Computed values

[the study of a defect (r²SCAN, against HSE06's band edges)] BeZnGe2As4 (I-42m, tetragonal), Ga substitutional on Ge (Ga(Ge)): defect's formation energy in mid-gap, under the growth that favours it = 0.14 eV
[GGA-PBEsol] Sc3ZrO (Cm, monoclinic): magnetic moment = 0.00 μB/atom
[LDA] NaMo6Se8 (R-3): formation energy = -0.64 eV/atom
[B3LYP] KBa7W8O32 (P1, triclinic): volume = 17.6 Å³/atom
[r²SCAN+rVV10] lanthanum metaborate (C2/c, monoclinic): theoretical least direct gap = 5.55 eV
[an optimally tuned hybrid with spin-orbit coupling] Ag7CuB24O40 (P1, triclinic): theoretical band gap = 4.64 eV
[r²SCAN, with a whole hole] B4C (Cm), element: B, hole: whole: first inflection of the B K edge with a whole hole = 190.2 eV, first peak of the B K edge with a whole hole = 190.8 eV, cross-section at the first peak of the B K edge with a whole hole = 3.782 Mb, tallest peak of the B K edge with a whole hole = 190.8 eV
[r²SCAN+rVV10] La5ZnTe4 (I4/m, tetragonal): magnetic moment = 0.00 μB/atom
[HSE06, as a correction to r²SCAN+rVV10] dichromium pentafluoride(101) surface (C2/c, monoclinic) (remark: about 0.3 eV more on a face of like energy; a learned potential puts a cut that couldn't be used 0.12 J/m² lower): ionisation energy by HSE06 = 6.46 eV, electron affinity by HSE06 at the most stable face = 3.88 eV
[r²SCAN] KAuO (I4/mmm, tetragonal): formation energy = -0.96 eV/atom
[r²SCAN] La2MgRuO6 (R-3, rhombohedral), F interstitial (F(i)): binding energy of one added F atom = 1.65 eV, volume that one added F atom takes up = 14.6 Å³, change of the cell's net moment with one F atom added = 1 μB
[r²SCAN+rVV10] Sb4As3 (R-3m, rhombohedral): density = 6.33 g/cm³, energy above competing phases = 18 meV/atom, cohesive energy = 2.90 eV/atom, states at Fermi level = 0.11 per eV per atom
[RPBE] Zn3BeS4(11-20) surface (R3m, rhombohedral): adsorption energy of H by RPBE = 1.85 eV
[r²SCAN+U] Li2Fe3SbO8 (P63mc, hexagonal): volume = 10.5 Å³/atom
[HSE] RbTlSe3 (P21/c): theoretical least direct gap = 1.69 eV, theoretical band gap with spin-orbit coupling = 1.65 eV
[r²SCAN] ZrRh36Sn23(01-12) surface (R3, rhombohedral): surface energy = 1.54 J/m2
[r²SCAN] Ti5Si4 (P41212), dilute Cu solute: heat of solution of Cu = 0.80 eV, heat of solution of Cu at saturation = 0.92 eV, change of volume by one atom of Cu = -4.3 Å³, excess of the heat at saturation over that from the element = 0.12 eV
[HSE] magnesium zirconium trioxide (R3c, rhombohedral): theoretical least direct gap = 6.47 eV, theoretical band gap with spin-orbit coupling = 6.45 eV
[HSE] Li2SrGeS4 (I-42m, tetragonal): magnetic moment = 0.00 μB/atom
[band alignment in G0W0 (on r²SCAN's bands)] CdSiAsP(20-1) surface (Cc, monoclinic): ionisation energy by G0W0 = 5.93 eV, electron affinity by G0W0 at the most stable face = 4.01 eV
[r²SCAN+rVV10] zirconium(I) bromide (R-3m, rhombohedral): formation energy = -1.18 eV/atom
[r²SCAN] SrPd2Tl2(201) surface (Pnma, orthorhombic): surface energy = 0.68 J/m2
[r²SCAN+U+rVV10] Magnéli phase tetravanadium heptoxide(134) surface: surface energy = 1.44 J/m2
[r²SCAN] PKU-5 (Al4B6O15): density = 2.80 g/cm³, energy above competing phases = -6 meV/atom, cohesive energy = 6.65 eV/atom
[the study of a defect (r²SCAN+rVV10, along one configuration coordinate)] massicot (plumbous oxide), Tl substitutional on Pb (Tl(Pb)): defect's Huang-Rhys factor = 21.0, room-temperature width of the acceptor's emission band = 0.525 eV
[HSE] Cu3SnP7 (P21/m, monoclinic): theoretical band gap = 1.15 eV
[r²SCAN] Lu2PdO4 (Cmce, orthorhombic), neutral O-site vacancy (V(O)): change of the net moment by a vacancy = 0.00 μB
[r²SCAN+rVV10] Ba3Zr2O7 (I4/mmm), (001) surface: semilocal electron affinity = 0.40 eV, semilocal ionisation energy = 4.14 eV
[r²SCAN+rVV10] Li3LuP2 (P-3m1, trigonal), anion: P: energy of hydrolysis to PH3 = -1.37 eV per H₂O
[r²SCAN] PrMg2Ni8Pd (R-3m, rhombohedral) (remark: 4f moments left out): largest atomic moment = 0.48 μB, magnetisation = 0.23 T, size of the spin polarisation at Fermi level = 55 %, lead of parallel spins over the best other order = 5 meV per magnetic atom
[r²SCAN] MnZrO3(0001) surface (R3c, rhombohedral): surface energy = 1.47 J/m2
[r²SCAN] Cs2PtC2 (P-3m1, trigonal): shear modulus = 16 GPa, Young's modulus = 41 GPa